Simulation summary

[r2SCAN+rVV10] amorphous silicon nitride with 20 at.% incorporated H (SiN:H, simulated as Si44N62H26), reaction Si-H + H2O → Si-OH + H2 of one molecule with one Si-H bond, at one 1.49 Å bond picked for a low transition state, with the attacked Si bonded to 1 H and 3 N, and the leaving H to 1 Si, with the molecule beside it, before it reacts (remark: the glass is a bond-switching model): Si···H separation of the attacked centre and the leaving atom = 1.48 Å, interatomic distance from the attacked Si center to the O of the reacting molecule = 3.32 Å, O–H distance (O from the molecule, H the transferred atom) = 0.97 Å, H···H separation (leaving atom to transferred atom) = 2.61 Å
[PBEsol ΔSCF on r2SCAN+rVV10 geometries] O(2×2)/Ru(0001) surface with hcp-site O at 1/4 ML coverage, Cl atom (in ClHSi; bonded to Si, and to Ru of the surface) of reacted SiH2Cl2 (split into ClHSi (on O and Ru), H (on Ru) and Cl (on Ru)), coverage 0.99 per nm² (remark: its lab check passed, but had no case like this; other products may be lower): Cl 2p3/2 BE (vs. EF, one-point calibration to experiment) = 198.88 eV
[r2SCAN+rVV10] rearranged OH-bearing amorphous Al2O3 surface at an adsorbed HCl coverage of 3.6 nm⁻², 1.11 nm² cell (remark: a rebuilt layer, which a real surface needn't reach; from a provisional projection; one patch of a glass that a learned potential made): mean ICOHP of the intact Al–O back bonds before modification, for surface Al bonded to 1 Cl of the added atoms = -5.38 eV, bond-averaged ICOHP for intact back bonds from surface Al with 1 added Cl to neighboring O, after modification = -5.34 eV
[ωB97M-V/SMD//B3LYP-D4] first transition state in the aqueous cleavage of the Si-C bond of SiF3-CH3 (a cluster model of a low-k organosilicate) by HF2⁻, 4 further explicit waters, etchant at 1 mol/L, associative path; at this point: Si-F forms: Si–C(leaving group) Wiberg bond index = 0.83, intrinsic atomic orbital partial charge on the central silicon atom = 1.97 e, partial charge on the leaving carbon from intrinsic atomic orbital analysis = -0.94 e, Wiberg bond index (WBI) for the incipient Si–F bond = 0.18